With DFT (PBEsol), we obtain for KBa2BiO5 (Immm) (-1.5% biaxial strain in the (010) plane, other dimensions held) (remark: doubtful) an orientationally averaged effective hole mass (harmonic average) of 1.707 mₑ.
Calculations on Sc2TaPO8 (Cmmm) (at 6 GPa) with DFT (PBEsol) yield an orientationally averaged effective hole mass (harmonic average) of 2.405 mₑ.
With optB88-vdW, we obtain for rhombohedral UCaO4 an orientationally averaged effective hole mass (harmonic average) of 1.764 mₑ.
Calculations on C4H3F2N (Pbca) (at 2 GPa) with vdW-DF3-opt1 yield an orientationally averaged effective hole mass (harmonic average) of 1.904 mₑ.
Calculations on C16H24I4CuN2 (C2) with DFT-LDA (remark: doubtful) yield an orientationally averaged effective hole mass (harmonic average) of 4.475 mₑ.
With r2SCAN meta-GGA, we obtain for MgNi2O3 (C2/m) an orientationally averaged effective hole mass (harmonic average) of 1.174 mₑ and a maximum spin magnetic moment on a single atom of 1.692 Bohr magnetons.
With r2SCAN meta-GGA, we obtain for MgGaSiN3 (Cc) (+2% biaxial strain in the (001) plane, other dimensions held) an orientationally averaged effective hole mass (harmonic average) of 1.305 mₑ, a ΔE vs. the undeformed cell of 12.07 meV per atom and a half-trace of the in-plane stress tensor (compression negative) of 8.844 GPa.
With DFT (PBEsol), we obtain for Ag2ScAlSTe3 (P1) an orientationally averaged effective hole mass (harmonic average) of 0.597 mₑ.
Calculations on ordered Ga0.5Al0.5N (Cm) (+0.75% biaxial strain in the (100) plane) with r2SCAN meta-GGA yield an orientationally averaged effective hole mass (harmonic average) of 0.571 mₑ, a ΔE vs. the undeformed cell of 1.680 meV per atom and a half-trace of the in-plane stress tensor (compression negative) of 3.447 GPa.
With HSE06+D3(BJ), we obtain for C2H2N4O12 (P21/c) (+2.4% biaxial strain in the (010) plane, other dimensions held) (remark: doubtful) an orientationally averaged effective hole mass (harmonic average) of 4.230 mₑ.
Calculations on Y3GaO6 (Cmc21) (+2.4% uniaxial strain along [100]) with HSE06 hybrid DFT (remark: doubtful) yield an orientationally averaged effective hole mass (harmonic average) of 1.784 mₑ.
With DFT (PBEsol), we obtain for Pb4STe3 (R-3m) (+1.5% biaxial strain in the (0001) plane) (remark: doubtful) an orientationally averaged effective hole mass (harmonic average) of 0.114 mₑ.
With HSE06+D3, we obtain for α-krypton(II) fluoride (at 1 GPa) (remark: doubtful) an orientationally averaged effective hole mass (harmonic average) of 3.148 mₑ.
Calculations on In2GaAlN4 (Imm2) (+1% biaxial strain in the (001) plane) with r2SCAN meta-GGA yield an orientationally averaged effective hole mass (harmonic average) of 0.734 mₑ, a ΔE vs. the undeformed cell of 1.405 meV per atom and a half-trace of the in-plane stress tensor (compression negative) of 1.804 GPa.
Calculations on silver metasilicate (P212121) (+1.6% uniaxial strain along [010]) with r2SCAN meta-GGA yield an orientationally averaged effective hole mass (harmonic average) of 2.087 mₑ, a ΔE vs. the undeformed cell of 0.309 meV per atom and a uniaxial stress (+ tensile, − compressive) of 0.527 GPa.
With r2SCAN meta-GGA, we obtain for MgSc2SiS6 (R-3) an orientationally averaged effective hole mass (harmonic average) of 0.463 mₑ, a shear modulus (VRH average) of 35.93 GPa, a VRH Young's modulus of 92.12 GPa, a C11 of 117.2 GPa and a C12 of 43.63 GPa.